First-principles data

compound & case & method & result \\
\hline
diamond (C) & mercury substitutional, charge +1, spin 3/2, about Td symmetry, nucleus: C with 4 C at 1.49 to 1.56 Å, 1.49 Å from the atom with the most spin, mean of 12 alike & HSE06 & carbon-13 contact hyperfine coupling -5.30 MHz; dipolar part of the ¹³C hyperfine interaction, (A∥ − A$_{iso}$)/2 0.72 MHz; ∫(ρ↑ − ρ↓) dV over the atom's Voronoi cell 0.009 electrons; net s-electron spin within the atom's projector augmented-wave sphere -0.002 electrons; net p-electron spin within the atom's projector augmented-wave sphere -0.003 electrons \\
4H-SiC & gallium atom occupying a silicon lattice site paired with a vanadium atom occupying a silicon lattice site, 4H polytype, charge -1, spin 1/2, on the hexagonal site of Si and the quasi-cubic site of Si, about Cs symmetry, nucleus: C with 2 Si at 1.84 Å, 1 V at 1.92 Å and 1 Ga at 2.02 Å, 1.92 Å from the atom with the most spin & PBEsol on HSE06 geometries & carbon-13 contact hyperfine coupling -18.0 MHz; dipolar part of the ¹³C hyperfine interaction, (A∥ − A$_{iso}$)/2 -1.96 MHz; ∫(ρ↑ − ρ↓) dV over the atom's Voronoi cell -0.014 electrons \\